Simulation summary

adsorbed BH on the (110) surface of molybdenum, simulation cell of 1.12 nm² in the surface plane | r2SCAN+rVV10//rev-vdW-DF2 | mean formation energy per adsorbate (22.3 per nm², against BH3(g) and H2(g)): -1.57 eV